DFT results

At the r²SCAN level, an O atom (bonded to 2 Ga and 1 Zn; 3.18 Å from the defect) at an O vacancy (charge 0; the missing O was bonded to 1 In, 2 Ga and 1 Zn; nearest metals Zn at 1.5 Å, Ga at 1.7 Å, Ga at 2.3 Å, In at 2.4 Å and Ga at 3.7 Å) in reduced-density amorphous InGaZnO4 (ρ = 5.53 g cm⁻³) (remark: not checked against measurements; a learned potential made the glass; with the core hole its sign may differ) shows an initial-state O 1s binding-energy shift (relative to its element's mean in the defect-free film) of -0.04 eV and an initial-state O 1s binding-energy shift (relative to the same atom without the defect) of -0.33 eV.